Simulation summary

| Formula | Space group | Case | Functional | Remark | Electron affinity [eV] |
|---|---|---|---|---|---|
| BaCrS2 | P4/nmm | (100) surface, 6.8 Å film | HISS | doubtful | 2.47 |
| NaCuF3 | Pnma | (001) surface, 5.4 Å film | r2SCAN+D4 | - | 5.14 |
| SrO2 | Immm | (100) surface, 10.5 Å film | r2SCAN | - | 1.23 |
| In3Al2N2P3 | Imm2, orthorhombic | (100) surface, film thickness 3.8 Å | HSE06 | - | 3.86 |
| ZrTi2Sn2Se10 | C2/m, monoclinic | nanosheet, 1 layer thick | rVV10 | - | 5.53 |
| calcium peroxide | - | (001) slab, about 14 Å thick, with strontium in place of the outermost calcium | r2SCAN | - | 0.71 |
| MgAc2O4 | I4/mmm, tetragonal | (100) surface, film thickness 5.9 Å | r2SCAN | - | 1.69 |
| InGa2B2P5 | R3m | (11-20) surface, 5.4 Å film | PBEsol | doubtful: the cells may differ in a second way, such as a distortion that only some of them made, so their differences needn't come from the stated change | 4.44 |
| SnGeTe2 | Pmc2_1, orthorhombic | nanosheet, layer count 2 | MGGAC | doubtful: the cells may differ in a second way, such as a distortion that only some of them made, so their differences needn't come from the stated change | 3.29 |
| FrKCl2 | R-3m, rhombohedral | (11-20) surface, film thickness 11.7 Å | r2SCAN+D3(BJ) | - | 1.07 |
| CaZnGe | P6_3/mmc, hexagonal | (11-20) surface, film thickness 8.5 Å | vdW-DF3-opt1 | - | 3.65 |
| KTlAu2Te2 | P-3m1, trigonal | (11-20) surface, film thickness 11.6 Å | r2SCAN | - | 3.58 |
| Cd3Hg2S4Se | I-4m2, tetragonal | (100) surface, film thickness 8.3 Å | PBEsol | - | 4.62 |
| zirconium titanate | P-42_1m, tetragonal | (100) surface, film thickness 9.4 Å | OFR2 | - | 4.24 |
| La2PdO2 | I4/mmm | (100) surface, 7.9 Å film | vdW-DF2 | - | 2.76 |
| CdSnGe2O6 | C2/c, monoclinic | (001) surface, film thickness 10.5 Å | SG4 | - | 3.84 |
| SrMg2As2 | P-3m1, trigonal | (11-20) surface, film thickness 13.2 Å | LDA | - | 3.33 |
| Ga2AsSb | Pmn21 | (100) surface, 6.2 Å film | HSE06 | - | 4.52 |
| HgPH3 | P2_1/m, monoclinic | nanosheet, layer count 3 | r2SCAN+rVV10 | - | 2.79 |
| gallium vanadate | Cmcm, orthorhombic | (110) surface, film thickness 13.8 Å | vdW-DF-C09 | - | 3.75 |
| Cs2YbCl4 | I4/mmm, tetragonal | (100) surface, film thickness 10.6 Å | HSE06 | - | 1.10 |
| Ca2BiF | P2_1/c, monoclinic | (001) surface, film thickness 10.3 Å | PBEsol | - | 2.60 |
| Cs2HfCl4Br2 | C2/m | (100) surface, 6.4 Å film | HISS+SOC | - | 1.69 |
| ScOBr | - | neutral O vacancy in a sheet, 24-atom cell | HSE12 | - | 3.35 |
| RbLi2BiCl6 | R-3, rhombohedral | (11-20) surface, film thickness 13.1 Å | PBEsol | doubtful: the cells may differ in a second way, such as a distortion that only some of them made, so their differences needn't come from the stated change | 3.61 |
| WMoS3Se | - | nanosheet | mTASK | doubtful | 3.90 |
| Al5As3Sb2 | R3m | (11-20) surface, 6.2 Å film | LDA | - | 5.16 |
| Mo2SSeTe2 | - | nanosheet | r2SCAN | doubtful | 4.02 |
| Sn5HgSe6 | C2/m, monoclinic | (010) surface, film thickness 12.5 Å | r2SCAN | - | 3.94 |
| K2CdSbH | P2_1/m, monoclinic | (100) surface, film thickness 7.1 Å | PBEsol | - | 1.26 |
| CdHgTe2 | - | (001) slab, ≈12-Å-thick layer with the outermost Te substituted by S, indices in the ordered crystal's lattice basis | HSE12s | - | 4.08 |
| Ba2SrSn2Sb4 | C2/m, monoclinic | (010) surface, film thickness 5.3 Å | HSE06 | doubtful: this k-mesh is coarse for a metal | 3.02 |